First-principles data

| Crystal | Space group | Method | V/N [Å³/atom] |
|---|---|---|---|
| BaCaAgBi | F-43m | DFT (PBEsol) | 31.1 |